Simulation summary

Calculations on a free-standing (112) film of 8 cation layers cut from tetragonal (P42/nmc) HfO2 (indexed on a 3.6 × 3.6 × 5.2 Å cell, with 1 H2O taken up on each face per 36 Å² cell) with r²SCAN+rVV10 (remark: not checked against measurements; it may have no barrier to the lower form; only metastable) yield a magnitude of the in-plane cation–anion polar displacement at the film center of 0.052 Å and an absolute out-of-plane polar displacement of the cations with respect to the anions at mid-film of 0.000 Å.